Simulation summary

monoclinic magnesium nickel oxide (Mg3Ni2O6) [C2/m] was studied in Meep, on r²SCAN with the gap of HSE06, where its 365 nm extinction ratio as a wire-grid polarizer equals 6.8 dB and its wire-grid polarizer transmittance at 365 nm equals 83 %.

Within a thermal average over PBEsol's bands (fitted to HSE06's), tetragonal AgAl3As2Se2 [P-4m2] is found to have a m*_cond (electrons, HSE06 bands) of 0.179 m_0.

Within r2SCAN, hexagonal lutetium ruthenium phosphide (LuRu6P4) [P-6m2] is found to have a square root of the Fermi-surface average of v_F² of 3.55 10⁵ m/s, an unscreened plasma frequency along a of 2.24 eV, a Drude plasma frequency for E ∥ b of 2.24 eV and an intraband plasma frequency for c-axis polarisation of 4.36 eV.

A (021) slab of orthorhombic CaAgPO4 [Cmcm] was studied in r2SCAN, where its surface energy σ equals 0.79 J m⁻².

Within r²SCAN+rVV10, monoclinic ordered Ba0.5Ca0.5Br2 [P2/c] is found to have a net magnetization of 0.00 μ_B/atom.

Cu2MgSiSe4 [Pmn21] was studied in derived from AMSET without the carriers' screening of phonons (r²SCAN's bands fitted to HSE06's, with spin-orbit coupling), and from the phonons' Boltzmann equation (r²SCAN), where its ZT_max (p-type, T = 600 K, κ_ph scaled from 300 K) equals 0.229.

tetragonal AgCuHgSiTe4 [I-4] was studied in r2SCAN, where its ρ equals 6.36 g/cm³, its energy relative to competing phases equals -1 meV per atom and its cohesive energy of the solid equals 2.77 eV/atom.

tetragonal silver mercury aluminum telluride (AgHg2AlTe4) [I-42m] (gap: own, wavelength: 248, period: 100, width: 30, height: 150) was studied in Meep, on r²SCAN+rVV10, where its 248 nm extinction ratio as a wire-grid polarizer equals 36.0 dB and its wire-grid polarizer transmittance at 248 nm equals 43 %.

rhombohedral AgAsSe2 [R-3m] was studied in rev-vdW-DF2, where its ρ equals 6.61 g/cm³, its energy relative to competing phases equals 13 meV per atom and its Fermi-level density of states equals 0.12 per eV per atom.

Within r2SCAN, a (001) slab of tetragonal intermetallic HoTi2Ga4 [I4/mmm] is found to have a surface energy σ of 1.54 J m⁻².

Ca4CdSe5 [R3m] was studied in r2SCAN, where its bulk modulus equals 37 GPa.

rhombohedral MgCN2 [R-3m] was studied in r²SCAN with independent particles and HSE06's gap, at 589 nm, where its refractive-index anisotropy Δn at 589 nm (when below the direct energy gap) equals 0.754 and its refractive index n at 589 nm (below the direct band gap) equals 1.91.

tetragonal BaC4O4 [I4/mcm] was studied in r²SCAN+rVV10, where its ρ equals 3.35 g/cm³, its energy relative to competing phases equals 327 meV per atom and its cohesive energy of the solid equals 6.23 eV/atom.

Pt2Te2Se [R-3m] was studied in r2SCAN, where its ρ equals 9.94 g/cm³, its energy relative to competing phases equals 23 meV per atom, its cohesive energy of the solid equals 4.09 eV/atom and its Fermi-level density of states equals 0.27 per eV per atom.

BaAu5 [P6/mmm] was studied in HSE06, intrinsic part, bands filled at 300 K, where its spin Hall conductivity (HSE06) equals 113 ħ/e S/cm and its SHC for spin along the spin-current direction (HSE06) equals 19 ħ/e S/cm.

Heusler Co2MnGa [Fm-3m] was studied in r2SCAN, where its ρ equals 8.81 g/cm³, its energy relative to competing phases equals -9 meV per atom, its cohesive energy of the solid equals 4.09 eV/atom and its Fermi-level density of states equals 0.59 per eV per atom.